Formula & Space group & System & Method & Remark & Result \\
\hline
monoclinic ZnCoTe$_{2}$O$_{6}$ & #14 & - & rev-vdW-DF2 & - & highest spin moment of any atom 2.546 μ_B \\
rhombohedral GeTiTe$_{3}$ & #148 & two-dimensional crystal, layer count 1 & r2SCAN+D3(BJ) & doubtful & spin polarization P close to the Fermi level 92.80 % \\